Relaxed structures from a DFT study of these cases:
- an O vacancy with added N near the interface of amorphous HfO2 on amorphous In2O3
- an O vacancy near the interface of amorphous HfO2 on amorphous In2O3

They can include metastable forms and reference structures, such as a clean host or a free molecule. Learned potentials proposed many of the starting structures, and made any amorphous part.

A periodic cell (Hf40In52NO157, charge +3), relaxed in r2SCAN:
250
Lattice="11 0 0 0 11 0 0 0 26.2338" pbc="T T T"
Hf 7.683 8.126 0.237
Hf 5.631 5.44 0.335
O 9.501 7.159 0.289
O 5.769 9.438 0.282
O 10.933 4.58 0.433
O 3.909 6.381 0.484
O 1.006 0.85 0.558
In 1.796 5.659 0.558
In 9.773 0.225 0.676
O 7.673 0.892 0.759
O 2.672 3.668 0.977
O 2.72 9.726 1.088
In 4.15 8.257 1.312
In 5.671 0.327 1.407
In 0.709 2.896 1.391
O 3.741 1.284 1.591
O 6.536 7.084 1.585
O 8.642 9.382 1.635
O 9.853 1.995 1.923
In 10.764 8.325 1.858
O 1.598 7.27 2.02
In 7.871 2.874 2.054
O 5.581 4.571 2.114
In 2.081 0.176 2.455
O 6.068 1.995 2.662
In 4.176 3.065 2.694
O 0.985 4.774 2.883
O 0.19 10.17 3.036
O 8.174 4.703 3.158
O 1.312 1.972 3.287
O 4.306 7.478 3.328
In 7.491 9.286 3.314
O 5.598 10.203 3.267
In 6.309 6.048 3.444
In 10.118 5.359 3.554
In 2.37 6.438 3.742
O 10.069 7.465 3.684
In 10.252 1.494 3.973
O 8.222 2.026 4.105
O 3.497 4.539 4.138
O 7.148 7.649 4.425
O 2.665 10.59 4.503
In 6.319 0.981 4.604
In 1.591 3.609 4.623
O 4.309 2.035 4.657
In 4.239 9.076 4.775
O 10.421 3.49 4.857
O 7.92 10.479 4.939
In 0.782 9.586 4.994
O 2.256 8.059 5.196
In 8.135 3.765 5.302
O 6.316 5.113 5.387
O 1.323 5.607 5.535
In 8.93 7.59 5.541
O 10.751 0.494 5.711
O 9.201 5.568 5.655
In 4.756 3.742 5.821
In 3.206 0.892 6.142
O 5.1 10.732 6.133
O 6.665 2.503 6.209
O 1.855 2.6 6.438
O 10.37 8.886 6.444
O 4.606 7.958 6.583
In 9.035 10.576 6.656
In 10.792 4.871 6.833
In 2.628 6.758 6.91
In 5.979 6.386 7.138
O 7.576 7.947 7.111
O 4.138 5.232 7.229
O 4.219 2.354 7.492
In 0.368 1.646 7.577
O 9.835 3.159 7.652
O 1.919 10.946 7.667
In 5.74 9.428 7.773
In 6.065 1.483 7.917
O 7.446 10.851 8.038
O 1.507 5.022 8.139
O 10.177 0.133 8.407
O 9.877 6.033 8.431
In 2.968 3.663 8.522
O 1.626 7.716 8.454
O 7.227 5.208 8.597
In 0.485 9.414 8.568
In 8.252 7.252 8.975
O 5.926 7.741 9.017
O 4.766 10.978 9.034
O 1.563 2.197 9.43
In 9.01 3.99 9.397
In 2.752 0.388 9.645
In 0.65 6.206 9.587
O 9.647 8.82 9.569
O 6.575 2.365 9.718
In 8.706 10.946 9.943
O 4.076 4.263 10.136
In 6.09 4.413 10.172
O 1.487 9.955 10.468
O 9.445 1.977 10.604
O 10.612 4.647 10.579
O 6.854 10.103 10.823
In 5.634 0.838 10.901
In 5.782 8.018 11.027
O 7.943 7.296 11.083
In 0.458 2.799 11.183
O 7.908 4.338 11.309
O 3.658 1.071 11.448
O 0.57 7.216 11.424
O 3.696 7.463 11.436
In 9.726 8.266 11.649
O 5.757 5.894 11.749
O 1.846 4.517 11.864
In 3.711 5.354 11.926
O 9.281 10.293 11.932
In 2.103 8.628 11.952
In 8.391 2.643 12.409
O 6.83 1.267 12.531
In 0.121 5.473 12.697
In 7.666 5.92 12.731
O 0.98 1.469 12.845
O 10.29 3.603 13.031
O 6.13 8.694 12.98
In 3.06 2.147 13.143
In 7.405 10.357 13.114
O 4.477 3.658 13.208
O 9.501 6.897 13.326
O 0.546 9.065 13.507
In 10.506 10.875 13.473
O 3.368 8.893 13.745
O 9.278 1.506 14.03
O 7.274 3.616 14.243
O 1.716 3.64 14.339
O 3.937 6.064 14.449
Hf 5.057 7.885 14.391
O 6.53 6.182 14.522
O 8.947 9.484 14.521
O 0.705 6.259 14.609
O 3.654 0.74 14.659
Hf 0.131 2.521 14.664
Hf 5.401 4.33 14.851
In 2.204 10.143 14.929
O 6.936 0.393 15.144
Hf 10.51 7.922 15.099
O 0.57 0.402 15.288
Hf 2.301 5.245 15.351
Hf 8.001 2.204 15.602
O 6.598 8.492 15.623
O 9.718 3.564 15.707
O 1.408 8.413 15.943
O 3.653 3.756 15.987
N 4.099 9.127 15.971
Hf 4.987 0.827 16.169
O 9.174 6.441 16.168
O 5.939 2.61 16.269
Hf 8.062 10.018 16.392
Hf 7.217 6.817 16.515
O 9.178 0.788 16.59
O 0.886 2.431 16.674
O 3.939 8.085 16.665
O 5.744 5.356 16.751
O 9.978 9.161 16.787
Hf 9.403 4.686 17.304
O 1.772 5.109 17.261
O 6.044 10.531 17.329
Hf 0.093 0.756 17.459
O 8.039 3.202 17.506
O 3.575 1.068 17.56
Hf 2.574 3.143 17.673
O 7.772 8.338 17.81
Hf 2.027 8.355 17.84
Hf 6.267 3.98 18.07
O 1.348 10.244 18.064
O 0.344 7.341 18.228
O 7.693 5.6 18.288
O 4.437 3.306 18.596
O 8.381 10.426 18.733
O 10.629 4.393 18.784
Hf 9.727 8.624 18.805
O 1.52 1.688 18.985
O 10.081 1.53 19.073
Hf 6.479 9.722 19.102
O 2.866 6.694 19.2
O 3.279 9.183 19.288
Hf 2.945 0.214 19.447
O 5.791 7.883 19.401
Hf 1.069 5.789 19.465
O 2.173 3.978 19.617
O 5.014 10.917 19.865
O 9.027 7.19 19.956
O 6.099 4.481 20.095
Hf 0.227 2.886 20.182
Hf 7.116 6.413 20.26
O 10.365 9.854 20.261
Hf 8.906 0.576 20.443
Hf 3.965 7.666 20.518
O 7.198 1.811 20.616
Hf 4.107 3.602 20.571
O 0.513 7.375 20.744
O 3.583 1.692 20.879
O 7.172 10.225 21.045
O 0.238 4.858 21.205
O 1.853 10.746 21.216
O 8.411 5.115 21.288
O 9.572 2.449 21.364
O 5.407 6.636 21.473
Hf 5.655 0.768 21.61
Hf 0.775 9.101 21.756
Hf 7.445 3.485 21.87
O 3.191 4.761 21.924
Hf 9.863 6.507 21.898
O 1.076 2.449 22.006
O 7.747 7.56 22.014
O 2.753 8.069 22.037
O 5.367 2.829 22.169
O 9.298 0.101 22.392
O 9.962 8.496 22.66
O 4.231 10.878 22.714
Hf 2.461 1.042 22.826
Hf 8.019 9.538 22.898
Hf 1.306 4.408 23.047
O 6.415 4.8 23.172
O 0.633 6.413 23.223
Hf 10.203 1.751 23.326
Hf 6.41 6.819 23.393
O 6.759 0.331 23.507
O 8.2 2.797 23.556
Hf 4.404 4.413 23.626
O 6.112 8.849 23.614
O 0.79 0.57 23.844
O 2.962 2.833 23.781
O 1.113 9.016 23.822
O 9.206 6.248 23.916
O 4.499 6.454 23.93
O 10.752 3.621 24.03
Hf 2.569 7.303 24.014
O 2.49 5.207 24.509
Hf 4.983 10.283 24.554
Hf 10.435 7.853 24.715
O 3.12 0.447 24.844
O 8.535 8.988 24.798
O 3.469 8.909 24.938
O 9.316 1.107 25.049
Hf 7.39 1.772 25.132
In 9.371 4.712 25.329
O 6.873 6.558 25.376
O 4.981 3.855 25.484
Hf 1.716 10.141 25.533
O 5.454 1.099 25.587
O 1.236 7.33 25.614
In 3.527 2.249 25.871
O 7.769 3.629 26.213
O 10.84 9.498 26.227

A periodic cell (Hf40In52NO157, charge +4, net moment 1 μB), relaxed in r2SCAN:
250
Lattice="11 0 0 0 11 0 0 0 26.2338" pbc="T T T"
O 7.794 3.699 0.014
O 10.876 9.49 0.026
O 9.536 7.15 0.308
Hf 7.708 8.135 0.26
O 5.835 9.416 0.272
O 0.088 4.552 0.417
Hf 5.736 5.382 0.354
In 1.905 5.682 0.536
O 4.02 6.355 0.472
In 9.819 0.255 0.63
O 1.068 0.787 0.598
O 7.714 0.917 0.726
O 2.776 3.666 0.988
O 2.834 9.638 1.123
In 5.747 0.293 1.424
In 4.313 8.198 1.394
In 0.818 2.894 1.457
O 3.803 1.242 1.597
O 6.607 7.048 1.624
O 8.673 9.361 1.672
O 9.935 1.988 1.9
In 10.767 8.298 1.938
In 7.941 2.823 2.098
O 5.637 4.526 2.134
O 1.592 7.214 2.052
In 2.166 0.115 2.483
O 6.125 1.952 2.684
In 4.225 3.013 2.732
O 1.051 4.718 2.93
O 0.254 10.132 3.087
O 8.27 4.643 3.158
O 1.415 1.918 3.312
O 5.677 10.106 3.25
O 4.332 7.412 3.373
In 7.56 9.151 3.378
In 6.485 5.909 3.488
In 10.192 5.303 3.648
In 2.404 6.377 3.786
O 10.066 7.424 3.757
In 10.338 1.388 3.932
O 8.3 1.903 4.101
O 3.544 4.461 4.193
O 7.197 7.539 4.526
O 2.739 10.495 4.506
In 6.379 0.884 4.595
O 4.376 1.94 4.674
In 1.622 3.558 4.694
O 10.474 3.379 4.8
In 4.295 8.978 4.83
O 7.935 10.366 4.997
In 0.852 9.524 5.051
O 2.297 7.978 5.278
In 8.315 3.564 5.441
O 6.429 4.972 5.433
O 1.328 5.539 5.593
O 10.795 0.418 5.705
O 9.265 5.457 5.707
In 8.986 7.482 5.681
In 4.837 3.65 5.834
In 3.259 0.8 6.142
O 6.742 2.36 6.216
O 5.161 10.628 6.172
O 1.903 2.514 6.486
O 10.422 8.832 6.498
O 4.663 7.845 6.623
In 9.076 10.524 6.673
In 10.813 4.864 7.002
In 2.663 6.67 7.009
In 6.044 6.274 7.139
O 7.596 7.826 7.242
O 4.213 5.122 7.277
O 4.278 2.251 7.489
O 9.718 3.03 7.451
In 0.395 1.528 7.551
O 1.951 10.812 7.612
In 5.792 9.27 7.832
In 6.087 1.31 7.864
O 7.487 10.713 8.097
O 1.598 4.953 8.171
O 10.162 6.416 8.29
O 10.221 0.022 8.416
In 3.002 3.533 8.498
O 7.327 5.119 8.609
In 0.434 9.175 8.569
O 1.8 7.621 8.667
O 4.809 10.886 9.022
In 8.358 7.072 9.076
O 5.857 7.597 9.132
In 8.755 3.448 9.304
O 1.594 2.076 9.415
In 2.75 0.236 9.572
O 6.708 2.344 9.605
In 0.716 6.005 9.733
O 9.61 8.774 9.713
O 10.455 4.33 10.045
In 8.733 10.762 9.964
O 4.12 4.028 10.186
In 6.095 4.455 10.178
O 1.403 9.908 10.441
O 9.408 1.767 10.619
In 5.686 0.793 10.828
O 6.802 10.002 10.904
In 0.433 2.832 11.09
In 5.89 7.984 11.125
O 7.931 7.188 11.189
O 7.852 4.26 11.316
O 3.703 0.832 11.385
O 1.649 4.706 11.512
O 0.452 7.116 11.508
O 5.702 5.832 11.85
In 9.662 8.232 11.818
In 3.639 5.107 11.927
O 3.644 7.368 11.946
In 1.925 8.608 11.924
O 9.131 10.285 12.035
In 8.368 2.571 12.337
O 6.749 1.261 12.553
O 1.053 1.557 12.853
O 10.267 3.635 12.86
In 7.624 5.768 12.87
In 0.185 5.497 12.966
In 3.188 1.863 13.064
O 5.918 8.705 13.144
O 4.485 3.412 13.198
In 7.254 10.335 13.188
O 0.215 9.021 13.411
O 9.409 6.801 13.455
In 10.437 10.953 13.456
O 3.061 9.151 13.643
Hf 4.381 7.648 13.931
O 9.261 1.627 14.022
O 3.79 5.702 14.044
O 7.256 3.893 14.21
O 1.497 4.045 14.242
Hf 0.16 2.664 14.616
O 8.754 9.551 14.631
O 6.262 6.451 14.655
O 3.724 0.765 14.8
Hf 5.282 4.369 14.827
O 0.662 6.468 14.835
In 2.141 10.36 14.971
O 0.49 0.553 15.245
Hf 10.344 8.036 15.164
O 6.904 0.528 15.261
Hf 8.013 2.41 15.546
Hf 2.311 5.46 15.503
O 9.726 3.744 15.623
O 5.157 9.129 15.571
O 1.138 8.864 15.939
O 3.55 3.796 15.955
O 3.305 7.283 15.976
N 4.397 9.806 16.122
O 5.971 2.798 16.206
O 8.98 6.54 16.172
Hf 5.04 1.03 16.397
Hf 8.159 10.34 16.501
O 9.242 1.052 16.582
O 0.926 2.555 16.621
Hf 7.026 6.826 16.552
O 5.612 5.339 16.781
O 9.773 9.108 16.882
O 7.006 8.711 17.028
Hf 9.412 4.831 17.272
O 8.072 3.327 17.45
O 1.801 5.184 17.405
Hf 0.098 0.9 17.499
Hf 2.172 8.104 17.477
O 3.418 1.08 17.561
O 6.157 0.026 17.738
Hf 2.563 3.198 17.696
Hf 6.285 4.045 18.079
O 0.362 7.294 18.073
O 7.665 5.681 18.246
O 0.973 10.229 18.285
O 4.485 3.262 18.523
O 3.337 9.294 18.567
O 8.533 10.422 18.661
O 10.623 4.484 18.775
Hf 10.069 8.795 18.923
O 1.479 1.741 18.99
O 5.722 7.699 19.04
O 10.04 1.639 19.072
Hf 6.647 9.525 19.066
O 2.812 6.918 19.253
Hf 2.786 0.128 19.351
Hf 1.117 5.864 19.439
O 8.301 7.98 19.445
O 2.215 4.006 19.627
O 6.057 4.543 20.101
Hf 0.205 2.979 20.178
Hf 7.062 6.549 20.259
Hf 4.06 8.102 20.347
O 4.891 10.098 20.256
Hf 8.904 0.62 20.445
Hf 4.163 3.524 20.531
O 0.065 7.495 20.547
O 10.364 10.028 20.487
O 3.829 1.524 20.609
O 7.142 1.817 20.583
O 7.277 10.238 20.986
O 8.5 5.196 21.086
O 0.297 4.917 21.206
O 1.91 10.714 21.201
O 9.552 2.525 21.36
O 5.424 7.066 21.4
Hf 5.667 0.635 21.574
Hf 7.454 3.539 21.769
Hf 0.775 9.111 21.808
O 1.143 2.475 21.944
O 3.25 4.685 21.899
O 2.662 8.098 21.861
O 7.881 7.495 22.018
Hf 9.882 6.451 22.051
O 5.361 2.824 22.163
O 9.228 0.214 22.445
O 9.988 8.514 22.76
O 4.215 10.978 22.782
Hf 2.429 1.046 22.87
O 6.417 4.94 22.933
Hf 8.087 9.584 22.909
Hf 1.385 4.409 23.013
O 0.745 6.491 23.101
Hf 10.183 1.831 23.325
Hf 6.37 6.92 23.375
O 6.745 0.374 23.465
O 8.134 2.888 23.515
Hf 4.458 4.406 23.562
O 6.167 8.933 23.551
O 0.749 0.626 23.805
O 2.98 2.83 23.791
O 4.49 6.475 23.802
O 1.171 9.08 23.832
Hf 2.597 7.334 23.919
O 10.765 3.708 23.966
O 9.343 6.245 24.01
O 2.536 5.235 24.471
Hf 5.01 10.319 24.557
Hf 10.478 7.927 24.785
O 8.553 9.038 24.834
O 3.098 0.445 24.898
O 3.538 8.909 24.868
O 9.321 1.243 25.056
Hf 7.377 1.866 25.121
O 6.863 6.6 25.342
O 5.101 3.844 25.407
In 9.465 4.733 25.438
O 5.482 1.103 25.599
O 1.316 7.36 25.577
Hf 1.81 10.072 25.636
In 3.589 2.251 25.88

A periodic cell (Hf40In52NO157, charge +3, net moment 2 μB), relaxed in r2SCAN:
250
Lattice="11 0 0 0 11 0 0 0 26.2338" pbc="T T T"
O 10.881 9.483 0.019
Hf 7.712 8.141 0.248
O 5.841 9.457 0.248
Hf 5.563 5.484 0.342
O 9.52 7.146 0.284
O 0.001 4.559 0.432
O 3.877 6.456 0.537
In 9.831 0.232 0.625
O 1.077 0.815 0.562
O 7.737 0.867 0.728
In 1.795 5.7 0.66
O 2.737 3.677 0.988
O 2.81 9.67 1.124
In 5.744 0.331 1.391
In 0.786 2.887 1.409
In 4.334 8.286 1.448
O 3.796 1.264 1.585
O 6.497 7.18 1.659
O 8.669 9.339 1.684
O 9.925 1.973 1.881
In 10.721 8.337 1.932
In 7.949 2.845 2.048
O 5.586 4.598 2.106
O 1.518 7.28 2.122
In 2.151 0.14 2.469
O 6.117 2.005 2.64
In 4.204 3.05 2.703
O 1.044 4.769 2.897
O 8.252 4.678 3.102
O 0.212 10.192 3.086
O 5.639 10.134 3.214
O 1.398 1.947 3.286
O 4.271 7.466 3.416
In 7.501 9.146 3.359
In 6.484 5.925 3.468
In 10.169 5.33 3.616
In 2.374 6.429 3.819
O 10.017 7.449 3.758
In 10.319 1.394 3.907
O 8.28 1.935 4.074
O 3.521 4.482 4.185
O 7.156 7.55 4.538
O 2.701 10.525 4.5
In 6.361 0.915 4.555
O 4.364 1.957 4.645
In 1.596 3.586 4.664
O 10.453 3.404 4.752
In 4.253 9.013 4.864
In 0.812 9.56 5.047
O 7.901 10.389 4.964
O 2.253 8.024 5.325
In 8.303 3.572 5.435
O 6.416 4.979 5.415
O 1.304 5.561 5.585
O 10.751 0.447 5.7
O 9.243 5.468 5.688
In 8.96 7.496 5.676
In 4.816 3.669 5.811
In 3.228 0.833 6.123
O 6.722 2.364 6.198
O 5.126 10.644 6.164
O 1.868 2.538 6.46
O 10.384 8.862 6.492
O 4.634 7.86 6.643
In 9.03 10.544 6.656
In 10.784 4.892 6.998
In 2.641 6.697 7.024
In 6.027 6.285 7.127
O 7.574 7.84 7.236
O 4.191 5.14 7.258
O 9.685 3.052 7.427
In 0.362 1.546 7.535
O 4.248 2.275 7.466
O 1.915 10.838 7.599
In 6.048 1.313 7.839
In 5.765 9.277 7.849
O 7.451 10.722 8.081
O 1.576 4.988 8.158
O 10.136 6.455 8.274
O 10.176 0.045 8.407
In 2.978 3.56 8.485
O 7.305 5.124 8.592
In 0.392 9.2 8.568
O 1.775 7.658 8.677
O 4.77 10.895 9.004
In 8.322 7.089 9.08
O 5.856 7.601 9.136
In 8.717 3.44 9.297
O 1.56 2.106 9.382
In 2.712 0.263 9.559
O 6.679 2.344 9.577
In 0.687 6.031 9.722
O 9.585 8.793 9.724
O 10.426 4.348 9.996
In 8.691 10.767 9.97
O 4.076 4.077 10.169
In 6.063 4.449 10.156
O 1.359 9.949 10.451
O 9.386 1.77 10.627
In 5.665 0.78 10.816
O 6.78 9.996 10.869
In 0.401 2.873 11.055
In 5.85 7.979 11.144
O 7.916 7.201 11.188
O 3.677 0.895 11.342
O 7.834 4.242 11.29
O 1.64 4.728 11.496
O 0.441 7.13 11.489
O 5.703 5.826 11.785
In 9.639 8.235 11.833
In 3.633 5.187 11.927
In 1.913 8.613 11.905
O 3.665 7.421 11.951
O 9.083 10.295 12.065
In 8.335 2.576 12.363
O 6.724 1.253 12.526
O 1.037 1.595 12.763
In 7.617 5.759 12.834
O 10.254 3.652 12.852
In 3.163 1.956 13.006
In 0.195 5.505 12.962
O 4.48 3.484 13.142
O 5.897 8.73 13.146
In 7.248 10.335 13.228
In 10.554 0.023 13.278
O 0.144 9.026 13.349
O 9.414 6.758 13.436
O 2.999 9.187 13.62
O 9.281 1.603 14.005
Hf 4.363 7.763 14.021
O 3.806 5.78 14.061
O 7.267 3.838 14.211
O 1.524 4.038 14.237
Hf 0.159 2.677 14.589
O 6.313 6.436 14.575
O 3.692 0.87 14.712
O 8.651 9.341 14.703
Hf 5.279 4.368 14.803
O 0.684 6.465 14.803
In 2.194 10.437 14.999
O 0.484 0.572 15.148
Hf 10.356 8.041 15.139
O 6.981 0.479 15.161
Hf 2.322 5.487 15.535
Hf 8.026 2.337 15.558
O 4.931 9.332 15.602
O 9.736 3.683 15.66
O 1.129 8.873 15.823
O 3.572 3.833 15.94
O 3.294 7.283 16.03
Hf 5.079 0.916 16.236
O 5.946 2.729 16.181
O 9.079 6.5 16.2
Hf 7.102 6.805 16.44
N 4.067 9.668 16.434
Hf 8.16 10.231 16.52
O 9.239 0.95 16.601
O 0.965 2.503 16.585
O 5.665 5.347 16.716
O 9.844 9.071 16.949
O 6.998 8.597 17.156
Hf 9.397 4.778 17.305
Hf 0.16 0.879 17.444
O 1.789 5.09 17.417
Hf 2.234 8.383 17.421
O 8.053 3.279 17.463
O 6.34 0.056 17.553
O 3.64 1.155 17.604
Hf 2.605 3.149 17.689
O 1.427 10.341 17.913
Hf 6.274 4.039 18.052
O 0.655 7.383 18.114
O 7.629 5.686 18.213
O 4.457 3.396 18.563
O 10.626 4.466 18.783
O 8.504 10.203 18.764
O 10.076 1.562 19.046
O 1.505 1.69 18.95
Hf 10.139 8.653 18.973
O 3.172 9.06 19.146
Hf 6.509 9.723 19.065
Hf 2.922 0.14 19.395
Hf 1.227 5.806 19.421
O 5.843 7.877 19.378
O 3.128 6.391 19.5
O 2.169 3.904 19.653
O 8.879 7.414 19.738
O 4.946 10.693 19.931
O 6.141 4.512 20.095
Hf 0.232 2.938 20.16
Hf 7.116 6.465 20.28
Hf 8.93 0.569 20.423
O 10.533 10.021 20.36
Hf 4.025 7.733 20.527
O 7.207 1.804 20.569
Hf 4.133 3.629 20.552
O 0.381 7.508 20.587
O 3.674 1.683 20.787
O 7.208 10.224 21.004
O 0.309 4.929 21.18
O 8.493 5.154 21.206
O 1.97 10.727 21.21
O 9.58 2.482 21.334
O 5.461 6.73 21.528
Hf 5.66 0.762 21.57
Hf 7.491 3.502 21.807
Hf 0.866 9.126 21.822
Hf 9.897 6.537 21.911
O 1.107 2.476 21.975
O 3.234 4.727 21.953
O 7.834 7.545 22.021
O 2.738 8.052 22.038
O 5.404 2.837 22.145
O 9.27 0.15 22.378
O 10.009 8.539 22.676
O 4.259 10.916 22.727
Hf 2.493 1.066 22.823
Hf 8.041 9.565 22.894
Hf 1.346 4.434 23.024
O 6.475 4.82 23.117
O 0.667 6.467 23.171
Hf 10.231 1.782 23.288
Hf 6.481 6.82 23.43
O 6.777 0.323 23.477
O 8.207 2.79 23.503
Hf 4.459 4.404 23.613
O 6.152 8.849 23.595
O 0.805 0.561 23.753
O 3.012 2.825 23.797
O 9.247 6.26 23.913
O 1.164 9.018 23.873
O 10.771 3.654 23.995
O 4.573 6.436 23.993
Hf 2.62 7.294 24.044
O 2.524 5.216 24.482
Hf 5.025 10.295 24.542
Hf 10.47 7.879 24.736
O 8.556 8.998 24.806
O 3.134 0.439 24.859
O 3.53 8.91 24.918
O 9.366 1.12 25.011
Hf 7.439 1.786 25.108
In 9.428 4.734 25.355
O 6.901 6.545 25.436
O 5.022 3.877 25.489
O 5.499 1.117 25.571
O 1.267 7.309 25.622
Hf 1.804 10.097 25.6
In 3.573 2.245 25.876
O 7.864 3.583 26.193

A periodic cell (Hf40In52NO157, charge +1), relaxed in r2SCAN:
250
Lattice="11 0 0 0 11 0 0 0 26.2338" pbc="T T T"
O 10.873 9.478 0.015
Hf 7.711 8.12 0.234
Hf 5.61 5.44 0.344
O 9.517 7.136 0.277
O 5.82 9.446 0.28
O 10.994 4.552 0.414
O 3.912 6.408 0.512
In 9.823 0.223 0.641
O 1.053 0.815 0.578
In 1.813 5.674 0.567
O 7.72 0.866 0.745
O 2.72 3.664 0.989
O 2.783 9.661 1.12
In 5.722 0.322 1.411
In 0.761 2.893 1.426
In 4.291 8.255 1.401
O 3.773 1.257 1.601
O 6.518 7.132 1.638
O 8.657 9.329 1.676
O 9.898 1.972 1.903
In 10.726 8.303 1.903
In 7.921 2.848 2.06
O 5.585 4.569 2.12
O 1.526 7.228 2.065
In 2.12 0.133 2.464
O 6.098 1.99 2.659
In 4.186 3.04 2.713
O 1.014 4.733 2.9
O 8.254 4.697 3.057
O 0.2 10.16 3.066
O 5.624 10.147 3.25
O 1.367 1.935 3.297
O 4.26 7.475 3.385
In 7.491 9.165 3.351
In 6.494 5.917 3.462
In 10.155 5.319 3.624
In 2.362 6.412 3.782
O 10.044 7.443 3.754
In 10.286 1.411 3.929
O 8.248 1.969 4.104
O 3.501 4.486 4.179
O 7.163 7.554 4.508
O 2.673 10.533 4.511
In 6.336 0.921 4.589
O 4.34 1.966 4.662
In 1.578 3.582 4.669
O 10.433 3.403 4.783
In 4.234 9.021 4.846
In 0.785 9.55 5.031
O 7.899 10.408 4.954
O 2.24 8.017 5.274
O 6.406 4.981 5.416
In 8.284 3.565 5.504
O 1.27 5.568 5.559
O 10.723 0.439 5.699
O 9.219 5.471 5.675
In 8.956 7.5 5.664
In 4.796 3.679 5.823
In 3.2 0.833 6.15
O 6.688 2.362 6.237
O 5.09 10.653 6.178
O 1.838 2.527 6.449
O 10.369 8.867 6.485
O 4.611 7.883 6.638
In 8.998 10.531 6.673
In 10.757 4.903 6.995
In 2.617 6.708 6.986
In 6.009 6.309 7.136
O 4.17 5.166 7.236
O 7.567 7.86 7.197
O 9.639 3.071 7.427
In 0.335 1.555 7.537
O 4.214 2.301 7.477
O 1.886 10.857 7.638
In 6.005 1.339 7.901
In 5.718 9.305 7.877
O 1.564 4.995 8.12
O 7.404 10.737 8.075
O 10.076 6.436 8.285
O 10.128 0.077 8.409
In 2.97 3.589 8.527
O 7.274 5.121 8.582
O 1.714 7.676 8.597
In 0.387 9.258 8.58
O 4.712 10.925 9.043
In 8.263 7.122 9.078
O 5.915 7.62 9.124
In 8.705 3.47 9.323
O 1.533 2.129 9.364
In 2.675 0.307 9.635
O 6.634 2.347 9.632
In 0.69 6.046 9.684
O 9.549 8.836 9.687
O 10.452 4.337 9.981
In 8.617 10.787 9.994
O 4.058 4.162 10.171
In 6.049 4.46 10.18
O 1.329 9.96 10.475
O 9.345 1.771 10.619
O 6.719 10.024 10.847
In 5.595 0.803 10.908
In 0.391 2.854 11.061
O 7.89 7.242 11.186
In 5.751 7.994 11.169
O 7.854 4.257 11.271
O 3.614 1.048 11.407
O 0.437 7.129 11.429
O 1.672 4.725 11.473
O 3.646 7.453 11.507
O 5.723 5.844 11.778
In 9.643 8.245 11.764
In 3.645 5.332 11.946
In 1.964 8.582 11.898
O 9.033 10.283 12.114
In 8.322 2.588 12.38
O 6.721 1.25 12.574
O 0.984 1.573 12.706
O 10.254 3.642 12.842
In 7.612 5.789 12.827
In 0.205 5.462 12.858
In 3.062 2.12 13.132
O 4.48 3.589 13.145
In 10.596 0 13.245
O 5.899 8.771 13.175
O 0.103 8.972 13.27
In 7.25 10.344 13.313
O 9.448 6.748 13.371
O 2.98 9.056 13.652
O 9.284 1.593 13.994
O 7.29 3.838 14.137
O 3.857 5.952 14.113
O 1.642 3.856 14.179
Hf 4.537 7.977 14.439
Hf 0.145 2.63 14.613
O 6.459 6.408 14.572
O 0.687 6.321 14.699
O 3.618 0.906 14.756
Hf 5.33 4.417 14.789
O 8.681 9.255 14.902
Hf 10.346 7.903 14.982
O 0.514 0.519 15.083
In 2.26 10.34 15.117
O 7.046 0.486 15.202
Hf 8.006 2.395 15.543
Hf 2.352 5.46 15.505
O 9.755 3.749 15.629
O 1.02 8.725 15.748
N 4.641 9.616 15.808
O 3.596 3.861 15.932
O 5.962 2.739 16.149
Hf 5.093 0.711 16.186
O 9.082 6.598 16.192
O 3.196 7.211 16.226
O 5.603 8.521 16.175
Hf 7.026 7.022 16.503
O 9.24 1.11 16.598
O 0.957 2.43 16.566
Hf 8.26 10.334 16.62
O 5.665 5.449 16.692
O 10.21 9.807 17.22
Hf 9.389 4.847 17.261
Hf 0.144 0.732 17.419
O 8.046 3.364 17.431
O 1.712 5.044 17.372
Hf 2.107 8.355 17.408
O 1.843 10.453 17.483
Hf 2.599 3.1 17.629
O 6.387 10.879 17.552
O 3.811 1.207 17.667
O 7.86 8.521 17.652
Hf 6.241 4.092 17.976
O 0.486 7.399 18.111
O 7.608 5.748 18.211
O 4.411 3.537 18.531
O 10.568 4.447 18.779
O 1.518 1.581 18.926
Hf 9.946 8.68 18.931
O 8.473 10.409 18.926
O 10.111 1.526 19.076
Hf 6.586 9.677 19.125
O 3.025 9.03 19.16
Hf 2.99 0.126 19.296
O 5.832 7.822 19.273
Hf 1.165 5.782 19.387
O 3.075 6.349 19.495
O 2.124 3.85 19.613
O 8.94 7.308 19.935
O 4.939 10.579 19.953
Hf 0.24 2.903 20.12
O 6.151 4.478 20.079
Hf 7.105 6.419 20.254
O 10.581 9.96 20.287
Hf 4.003 7.719 20.45
Hf 8.93 0.638 20.481
Hf 4.12 3.628 20.513
O 7.196 1.794 20.611
O 0.429 7.448 20.599
O 3.742 1.664 20.708
O 7.168 10.218 21.088
O 0.289 4.904 21.165
O 1.983 10.736 21.205
O 8.448 5.139 21.259
O 9.583 2.51 21.36
O 5.448 6.734 21.481
Hf 5.627 0.742 21.551
Hf 0.887 9.097 21.745
Hf 7.456 3.5 21.834
O 3.208 4.699 21.939
Hf 9.88 6.546 21.854
O 1.104 2.453 21.967
O 2.777 8.054 22.009
O 7.792 7.564 22.06
O 5.375 2.839 22.154
O 9.31 0.128 22.407
O 10.012 8.533 22.645
Hf 2.459 1.041 22.817
O 4.258 10.932 22.752
Hf 8.041 9.553 22.912
Hf 1.326 4.435 22.996
O 6.442 4.816 23.138
O 0.688 6.469 23.148
Hf 10.228 1.789 23.309
Hf 6.425 6.828 23.4
O 6.781 0.33 23.531
O 8.199 2.796 23.531
Hf 4.432 4.381 23.6
O 6.148 8.851 23.655
O 0.804 0.589 23.816
O 2.999 2.805 23.796
O 1.165 9.033 23.826
O 9.278 6.262 23.913
O 4.521 6.431 23.929
O 10.769 3.656 23.995
Hf 2.607 7.296 23.993
O 2.494 5.207 24.486
Hf 5.016 10.302 24.562
Hf 10.47 7.871 24.694
O 8.578 9.002 24.818
O 3.126 0.424 24.877
O 3.519 8.899 24.918
O 9.36 1.139 25.041
Hf 7.422 1.772 25.116
In 9.409 4.734 25.345
O 6.885 6.544 25.403
O 5 3.866 25.484
O 5.479 1.117 25.605
O 1.269 7.334 25.597
Hf 1.784 10.08 25.578
In 3.548 2.235 25.876
O 7.819 3.612 26.206
